{"compound": "(110) Cs2YAgF6 surface", "space_group": "Fm-3m, no. 225", "system": "6.6 Å film", "method": "DFT-r2SCAN", "ionization potential (IP) [eV]": 6.4}
{"compound": "(11-20) KSr2AsI2 surface", "space_group": "P-6m2, no. 187", "system": "4.5 Å film", "method": "DFT-PBEsol", "ionization potential (IP) [eV]": 3.5}
{"compound": "(11-20) MgZnO2 surface", "space_group": "R-3m, no. 166", "system": "7.5 Å film", "method": "DFT-PBEsol", "ionization potential (IP) [eV]": 4.7}
{"compound": "indium(II) telluride (InTe)", "space_group": "C2/m, no. 12", "system": "(110) surface, 12.4 Å film", "method": "WC", "ionization potential (IP) [eV]": 5.0}
{"compound": "(11-20) CsRbClI surface", "space_group": "R3m, no. 160", "system": "5.1 Å film", "method": "DFT-HSE06", "ionization potential (IP) [eV]": 6.0}
{"compound": "zinc tin diarsenide (ZnSnAs2)", "space_group": "P3m1, no. 156", "system": "(11-20) surface, 4.2 Å film", "method": "HSEsol", "ionization potential (IP) [eV]": 5.8}
{"compound": "delafossite CuInO2", "space_group": "R-3m", "system": "(11-20) surface, 9.9 Å film", "method": "DFT-r2SCAN", "ionization potential (IP) [eV]": 4.5}
{"compound": "delta-gallium monoselenide", "system": "atomically thin sheet, 3 layers", "method": "PBE0@PBE", "ionization potential (IP) [eV]": 6.0, "observed": "GaSe (phase not stated): ionisation energy = 5.4 eV"}
{"compound": "Mg3Br4Cl2", "system": "atomically thin sheet", "method": "PW91", "ionization potential (IP) [eV]": 7.7}
{"compound": "(010) β-NaFeO2-type lithium gallium disulfide surface", "system": "7.9 Å film", "method": "optB88-vdW", "ionization potential (IP) [eV]": 6.6}
{"compound": "carbon (C)", "space_group": "R-3m, no. 166", "system": "atomically thin sheet, 3 layers", "method": "LAK", "ionization potential (IP) [eV]": 4.3, "observed": "C (graphene, P6/mmm): ionisation energy = 4.6 eV (monolayer)"}
{"compound": "(11-20) α-germanium(II) telluride surface", "space_group": "R3m, no. 160", "system": "12.5 Å film", "method": "RPBE", "ionization potential (IP) [eV]": 4.3}